DFT results

compound & symmetry & system & theory & volume that one added Ge atom takes up [Å³] & change of the cell's net moment with one Ge atom added [μB] \\
\hline
monoclinic Ge2AsTe6 & C2/c & Ge_i defect & r²SCAN+rVV10 & 61.4 & 0.00 \\